First-principles data

compound; symmetry; method; plasma energy in r2SCAN, with any correction for spin-orbit coupling [eV]
LuNiSi2; Cmcm; the bands' velocities (r2SCAN, with PBEsol's spin-orbit correction); 4.90